Simulation summary

Formula & Space group & Case & experimental value & Method & Remark & Result \\
\hline
MnSb & P63/mmc & - & ordered moment = 3.3 μB (powder, for Mn, 293 K, form factor extrapolated to H = 0, neutron diffraction) & DFT-r2SCAN & - & density of states N(E) averaged over approximately E_F ± 0.2 eV 0.427 states/eV per atom; mean carrier speed at the Fermi energy 5.858 10⁵ m/s; electron spin polarization in an energy window around E_F 12.15 %; maximum local spin moment 3.464 μB \\
B3N2P & P3m1 & S_N (site 2 of 2), 1/8 substitution & - & DFT-r2SCAN & - & lattice parameter a 2.843 Å; c 7.030 Å; mean dopant–neighbour distance over the 4 closest atoms 1.916 Å; change in average atomic volume 5.939 % \\
Ga3As2P(100) & I-4m2 & 6.0 Å thick film & - & PBE0@PBE & - & VBM depth below vacuum 5.88 eV \\
O1-cobalt dioxide & P-3m1 & Cl_O, 1/18 substitution & - & rev-vdW-DF2 & - & density of states N(E) averaged over approximately E_F ± 0.4 eV 0.879 states/eV per atom; electron spin polarization in an energy window around E_F -36.37 %; M_tot per cell 5.802 μB; maximum local spin moment 0.541 μB \\
dizirconium silicide & I4/mcm & - & - & DFT (LDA) & - & density of states N(E) averaged over approximately E_F ± 0.2 eV 0.503 states/eV per atom \\
NaYS2 & R-3m & Cd substituting for Na, 1 in 7 & - & r2SCAN+rVV10 & doubtful: it includes the strain energy of another functional's geometry & substitution energy E_sub 2.92 eV \\
MgEu & Pm-3m & - & - & PW91 & - & mean carrier speed at the Fermi energy 2.590 10⁵ m/s; maximum local spin moment 6.813 μB \\
PtSTe & P3m1 & Bi_Te, 1/9 substitution & - & SCAN & doubtful: it includes the strain energy of another functional's geometry & substitution energy E_sub 0.12 eV \\
aluminum nitride(110) & Fm-3m & 10.0 Å thick film & AlN (P63mc): ionisation energy = 9.5 eV (air-exposed epitaxial film, unchanged after sputter and anneal, synchrotron ARUPS) & BLYP & - & VBM depth below vacuum 4.33 eV \\
Hf3Se5Te & Cm & - & - & PBE+D3(BJ) & - & volume per atom 25.1 Å^3/atom \\
Sc4Sb4SeS5Te6 & - & sheet & - & DFT-PBEsol & doubtful & VBM depth below vacuum 5.54 eV \\
ZrTe2 & P-3m1 & - & - & PBE+D3(BJ) & - & density of states N(E) averaged over approximately E_F ± 0.4 eV 0.343 states/eV per atom \\
CaMgTe4 & P2_1/c & - & - & SevenNet-0 (machine-learned potential) & - & K_0 34 GPa \\
ZrWTe8 & P422 & (110) surface, 18.3 Å film & - & DFT-PBE & doubtful: it includes the strain energy of another functional's geometry & surface formation energy 0.17 J/m2 \\
Pd2SiGe(010) & Pmc2_1 & 18.5 Å thick film & - & DFT-r2SCAN & - & surface formation energy 1.63 J/m2 \\
In & I4/mmm & (101) surface, 11.1 Å film & bulk In (I4/mmm): band gap = 0 eV (a metal, no gap) & DFT-PBEsol & - & computed band-gap energy 0.00 eV \\